First-principles data

Q: What does DFT-PBEsol give for substitutional Sb in α-Ta (remark: this method missed its lab check)?
A: The formation energy relative to the unstrained crystal at -1.5% hydrostatic volume strain is 54 meV, the formation energy relative to the unstrained crystal at +1.5% hydrostatic volume strain is -55 meV, the strain-induced change in formation energy, (110) biaxial strain of -2% is 56 meV, the strain-induced change in formation energy, (110) biaxial strain of +2% is -76 meV, the ΔE_f at -1% strain under uniaxial stress along [100] is 7 meV and the ΔE_f at +1% strain under uniaxial stress along [100] is -12 meV.

Task: estimate the HSE06-D3//r2SCAN+rVV10 result for InCp adsorbed on hydroxylated bixbyite In2O3(111), with 3.4 bridging OH per nm² (molecular adsorption, coverage 0.56 nm⁻²) (remark: not checked against measurements).
Answer: adsorption energy, defined as E(adsorbate/surface) − E(surface) − E(free adsorbate) -1.03 eV

Q: What does DFT-PBEsol give for the θ-CuAl2 (112)[1-10] symmetric tilt grain boundary with Si replacing Cu (solute coverage of 1.21 nm⁻²) (remark: not checked against measurements; may include another fault beside the boundary; a lower structure may exist; the solute's site lies off the boundary plane)?
A: The segregation energy relative to the equivalent site in bulk CuAl2 (negative if bound), most stable site is 0.20 eV.

Task: estimate the rev-vdW-DF2 result for C in place of one Al atom in the top plane of the Al-terminated Al3Ta(110) surface (C relaxes off the site) (remark: this method missed its lab check on pure metals).
Answer: ΔE_sub for C replacing Al, with μ(C) = E(CH4, gas) − 2 E(H2, gas) and μ(Al) = E(solid Al) per atom 3.41 eV and seg. energy (ref. like site at depth 5.3 Å, negative favors this site) -0.34 eV

Task: estimate the HSE06 ΔSCF on r2SCAN geometries result for a Ga atom (neighbours O at 1.83, 1.91, 1.99, 2.03 and 2.20 Å; nearest metal Zn at 2.98 Å; 2.49 Å from the defect) at an O vacancy (charge +2; the missing O was bonded to 1 In, 1 Ga and 2 Zn; nearest metals Zn at 1.7 Å, In at 2.3 Å, Ga at 2.5 Å, Zn at 3.1 Å and Zn at 3.3 Å) in amorphous In-Ga-Zn oxide (In:Ga:Zn = 1:1:2) (remark: not checked against measurements; a learned potential made the glass; includes a lasting rearrangement of the glass; without the cell's charged background, about 0.2 eV higher per unit of positive charge).
Answer: Ga 2p XPS binding energy shift vs. the mean over Ga atoms in the defect-free film 0.35 eV

Q: What does ωB97M-V//PBE0-D3(BJ) in PySCF give for the gas-phase reaction Pt(CO)3(PF3) → Pt(CO)2(PF3) + CO (remark: not checked against measurements)?
A: The enthalpy of bond dissociation at 298 K is 50.9 kJ mol⁻¹.

Q: What does optB88-vdW//rev-vdW-DF2 give for B_ad on Ru(0001) (remark: the same calculation in rev-vdW-DF2 missed its lab check)?
A: The reaction energy of formation from gaseous BH3 and gaseous H2 is -1.05 eV.

Task: estimate the r2SCAN on r2SCAN+rVV10 geometries result for an unsupported w-ZnO(10-10) film (P6_3mc, 6 cation layers) (2×1 slab model with a 34 Å² cross section, 5 H2O added to each of its two faces) (remark: not checked against measurements; some molecules are loosely bound and turn easily; sensitive to the arrangement of H).
Answer: magnitude of the vacuum-level step across the film 0.01 eV

Task: estimate the HSE06 (relaxed in HSE06) result for interstitial O in amorphous In-Ga-O with an In/Ga atomic ratio of 3/1 (site optimized at q = 0 to a peroxide unit, with In neighbors 2.13, 2.32 and 2.38 Å from one O and 2.14 and 2.15 Å from the other) (remark: a learned potential made the glass; not checked against measurements, and a related check on crystals missed; one site in one model; includes a lasting rearrangement of the glass).
Answer: (0/−1) thermodynamic transition level below the conduction band edge 0.67 eV, (−1/−2) thermodynamic transition level below the conduction band edge 1.12 eV, (0/−2) thermodynamic transition level above the valence band edge 1.44 eV, acceptor ionization energy (0/−1) 1.66 eV and (−1/−2) thermodynamic transition level above the valence band edge 1.22 eV

Q: What does r2SCAN+rVV10 give for one Pt atom on free-standing monolayer 1T-PtSe2 with one Pt vacancy (landing site when arriving from above, periodic 47-atom sheet)?
A: The HOMO energy relative to the vacuum level on the atom's side is -5.21 eV and the E_LUMO − E_vac (atom side) is -4.67 eV.

Q: What does ωB97M-V/C-PCM//B3LYP-D4 give for the aqueous cleavage of the Si-O bond of SiF3-OB(OH)3⁻ (a cluster model of borosilicate glass) by F⁻ (3 additional explicit water molecules, 1 M etchant, associative mechanism) (remark: this method missed its lab check; continuum solvation is poor at so high a charge)?
A: The Gibbs free energy of the third intermediate (adduct) relative to the separated reactants at 25 °C is -10.0 kJ mol⁻¹, the relative Gibbs energy of TS4 (Si-O bond breaking, 25 °C, separated reactants set to zero) is 20.7 kJ mol⁻¹ and the free energy of the product complex with respect to the isolated reactants at 25 °C is -7.0 kJ mol⁻¹.

Task: estimate the BEEF-vdW on rescaled rev-vdW-DF2 geometries result for Si-terminated tetragonal MoSi2(112) with one Mo atom 5.0 Å below the surface replaced by As (remark: the same calculation in rev-vdW-DF2 missed its lab check on pure metals).
Answer: substitution energy of As for Mo (As referenced to gas-phase AsH3 minus 3/2 H2, Mo to solid Mo) 4.23 eV